First-principles data

F1 Na3 O9 Si3 Sn1 (C2/m, No. 12) / r2SCAN shifted to the HSE06 gap / refractive index at long wavelengths 1.54 / electronic permittivity 2.37 / refractive index at 589 nm 1.55 / birefringence at long wavelengths 0.007 / birefringence at 589 nm 0.008 / Abbe number 68